{"compound": "CdTeMoO6", "space_group": "P-421m", "system": "sheet, 1 layer", "method": "PBE", "remark": "doubtful: it includes the strain energy of another functional's geometry", "enthalpy of formation [eV/atom]": -1.4}
{"compound": "ordered Hf0.75Zr0.25", "space_group": "P-6m2, no. 187", "method": "PBE", "enthalpy of formation [eV/atom]": 0.0}
{"compound": "Mo2WVS8", "space_group": "Pmm2, no. 25", "method": "PBE", "remark": "doubtful: it includes the strain energy of another functional's geometry", "enthalpy of formation [eV/atom]": -0.9}
{"compound": "CaI2", "space_group": "Pnnm", "method": "MS2", "remark": "doubtful: it includes the strain energy of another functional's geometry", "enthalpy of formation [eV/atom]": -1.8, "expt.": "CaI2 (P-3m1): formation enthalpy -533.5 kJ/mol (single crystal, 298 K)"}
{"compound": "BiInSb2Te6", "space_group": "Cm, no. 8", "system": "nanosheet, 1 layer", "method": "PBE+D3(BJ)", "enthalpy of formation [eV/atom]": -0.1}
{"compound": "Ga4AlSbAs4", "space_group": "Cm, no. 8", "method": "optB88-vdW", "enthalpy of formation [eV/atom]": -0.3}
{"compound": "B12Ge2C", "space_group": "Cm", "method": "PBEsol", "enthalpy of formation [eV/atom]": 0.1}
{"compound": "TiPdSi2", "space_group": "P21/m", "method": "r2SCAN", "enthalpy of formation [eV/atom]": -0.5}
{"compound": "GeTiO3", "space_group": "R-3, no. 148", "method": "LDA", "remark": "doubtful: it includes the strain energy of another functional's geometry", "enthalpy of formation [eV/atom]": -2.6}
{"compound": "CdZnSSe", "space_group": "P3m1", "method": "PET-OMAD-S (machine-learned potential)", "enthalpy of formation [eV/atom]": -0.7}
{"compound": "Ta5NbC3", "space_group": "Cm", "method": "MACE-MPA-0 (machine-learned potential)", "enthalpy of formation [eV/atom]": -0.6}
{"compound": "Pb3Cd3SeS2Te3", "space_group": "Cm, no. 8", "method": "RPBE", "enthalpy of formation [eV/atom]": -0.4}
{"compound": "ordered Sn0.2Si0.8C", "space_group": "Imm2, no. 44", "method": "revPBE", "remark": "doubtful: it includes the strain energy of another functional's geometry", "enthalpy of formation [eV/atom]": 0.1}
{"compound": "Ti3IrSi4", "space_group": "Pm, no. 6", "method": "r2SCAN", "enthalpy of formation [eV/atom]": -0.7}
{"compound": "MnP2GeSe6", "space_group": "C2, no. 5", "method": "LDA", "remark": "doubtful: it includes the strain energy of another functional's geometry", "enthalpy of formation [eV/atom]": -0.1}
{"compound": "Cd2P3I", "space_group": "C2/c, no. 15", "method": "revPBE", "remark": "doubtful: it includes the strain energy of another functional's geometry", "enthalpy of formation [eV/atom]": -0.2}